ZnO, Li_{Zn}–Cu_{Zn} pair, charge -1, spin 1/2, about Cs symmetry, nucleus: Zn with 4 O at 1.94 to 1.99 Å, 3.13 Å from the atom with the most spin, mean of 2 alike by r2SCAN on HSE06 geometries -> quadrupole coupling eQVzz/h of ⁶⁷Zn -7.17 MHz, net spin on the atom (in its Voronoi cell) 0.003 electrons
Si, Cr_{i}–Zn_{Si} pair, charge -1, spin 5/2, about C3v symmetry, nucleus: Zn with 4 Si at 2.28 to 2.45 Å and 1 Cr at 2.48 Å, part of the defect, 2.48 Å from the atom with the most spin by DD-PBE0 on HSE06 geometries -> quadrupole coupling eQVzz/h of ⁶⁷Zn -26.2 MHz, net spin on the atom (in its Voronoi cell) 0.057 electrons
β-Ga2O3 [C2/m], Ge on Ga's site next to Zn on Ga's site, charge +1, spin 1/2, on the Ga site with 4 O at a mean 1.84 Å and the Ga site with 4 O at a mean 1.84 Å, about C1 symmetry, nucleus: Zn with 4 O at 1.87 to 2.01 Å, part of the defect, 2.01 Å from the atom with the most spin by r2SCAN on HSE06 geometries -> quadrupole coupling eQVzz/h of ⁶⁷Zn -23.9 MHz, net spin on the atom (in its Voronoi cell) 0.012 electrons
bixbyite In2O3 [#206], Zn_{In}–N_{O} pair, charge -1, spin 1/2, on the In site with 6 O at a mean 2.19 Å, about C1 symmetry, nucleus: Zn with 5 O at 2.01 to 2.22 Å, part of the defect, 2.63 Å from the atom with the most spin by DFT-HSE06 (remark: the sign means little, as η is near 1) -> quadrupole coupling eQVzz/h of ⁶⁷Zn 10.9 MHz, field-gradient asymmetry η 0.98
GaAs, V_{As}–Zn_{Ga} pair, charge -1, spin 1/2, about Cs symmetry, nucleus: Zn with 3 As at 2.39 to 2.40 Å, part of the defect, 4.12 Å from the atom with the most spin by PBEsol on HSE06 geometries (remark: this charge is never the stable one) -> quadrupole coupling eQVzz/h of ⁶⁷Zn 51.0 MHz, net spin on the atom (in its Voronoi cell) 0.006 electrons
AlN, Zn_{Al} defect, charge +1, spin 1, about Cs symmetry, nucleus: Zn with 4 N at 1.92 to 2.15 Å, part of the defect, 2.12 Å from the atom with the most spin by r2SCAN on HSE06 geometries -> quadrupole coupling eQVzz/h of ⁶⁷Zn -39.4 MHz, net spin on the atom (in its Voronoi cell) 0.113 electrons
α-Al2O3, Zr_{Al}–Zn_{Al} pair, charge -1, spin 1/2, about C1 symmetry, nucleus: Zn with 6 O at 1.91 to 2.24 Å, part of the defect, 2.82 Å from the atom with the most spin by DD-PBE0 on HSE06 geometries -> quadrupole coupling eQVzz/h of ⁶⁷Zn 18.0 MHz, net spin on the atom (in its Voronoi cell) 0.006 electrons
InGaZnO4 [#10], F_{i}–Li_{Zn} pair, Ga and Zn ordered in rows, charge +1, spin 3/2, about C1 symmetry, nucleus: Zn with 4 O at 1.94 to 1.98 Å, 4.22 Å from the atom with the most spin by DFT-HSE06 -> quadrupole coupling eQVzz/h of ⁶⁷Zn -6.40 MHz, field-gradient asymmetry η 0.55, net spin on the atom (in its Voronoi cell) 0.002 electrons, net s spin on the atom (in its PAW sphere) -0.006 electrons, net p spin on the atom (in its PAW sphere) -0.007 electrons, net d spin on the atom (in its PAW sphere) 0.016 electrons
cubic BN, Zn incorporated on the B sublattice, charge +1, spin 1, about C3v symmetry, nucleus: Zn with 4 N at 1.79 to 1.83 Å, part of the defect, 1.83 Å from the atom with the most spin by DD-PBE0 on HSE06 geometries -> quadrupole coupling eQVzz/h of ⁶⁷Zn -45.4 MHz, net spin on the atom (in its Voronoi cell) 0.142 electrons